{"formula": "Ru(chd) adsorbed on Ru(0001) precovered with 1.9 C6H6 per nm²", "case": "1.59 nm² cell, chd: 1,3-cyclohexadiene", "xc": "rev-vdW-DF2", "shortest bond between an Ru atom of the adsorbate and an Ru atom of the surface [Å]": 2.36, "length of the longest Ru-C bond within the adsorbed species [Å]": 2.23, "max. C-C bond length (adsorbate) [Å]": 1.54}